orthorhombic InAlMgTe4 [#40]
functional: PBEsol
calculated VBM–CBM gap: 0.95 eV